Simulation summary

Task: estimate the PBE result for orthorhombic Al₂Ru₃Nb in Cmmm, No. 65.
Answer: calculated band gap 0.00 eV

Task: estimate the PBE result for the (111) surface of CaF2-type CoSi₂ (6.2 Å film).
Answer: surface energy 1.39 J/m²

Task: estimate the WC result for 6H-ZnS in P6₃mc, No. 186.
Answer: calculated smallest direct gap 1.970 eV
When it is measured, the band gap is 3.84 eV (6H).

Task: estimate the PBE result for trigonal CeSrO₃ in P3m1, No. 156.
Answer: lattice constant a 3.862 Å, lattice constant c 6.083 Å, density 5.828 g/cm³ and mean distance to the nearest neighbour 2.309 Å
When CeSrO3 (orthorhombic perovskite, Pnma) is measured, the density is 5.81 g/cm³ (298 K, theoretical density from lattice parameters, X-ray diffraction).

Task: estimate the r²SCAN result for a neutral aluminum monovacancy in tetragonal Al₄CuPt in I422, No. 97 (24-atom cell, from the pure elements) (remark: doubtful: it includes the strain energy of another functional's geometry).
Answer: formation energy 1.43 eV

Q: What does PBE give for the (001) surface of CrB-type NiB (7.5 Å film)?
A: The density of states within about 0.2 eV of the Fermi level is 0.364 states/eV per atom.

Task: estimate the PET-OMat-S (machine-learned potential) result for orthorhombic AlGaIn₂SbAs₃ in Pmm2, No. 25.
Answer: shear modulus (Hill average) 28.35 GPa, Young's modulus (Hill average) 71.75 GPa, highest zone-centre vibration of the computed cell 315.9 cm⁻¹, energy of mixing from In2GaAlSb4 and In2GaAlAs4 in the Pmm2 structure 5.814 meV/atom, Poisson's ratio (Hill average) 0.265 and Vickers hardness (empirical estimate) 4.282 GPa

Q: What does PBEsol give for a neutral oxygen self-interstitial in cubic CuSr₂AsO₆ in Fm3̄m, No. 225 (40-atom cell)?
A: The density of states within about 0.4 eV of the Fermi level is 0.392 states/eV per atom.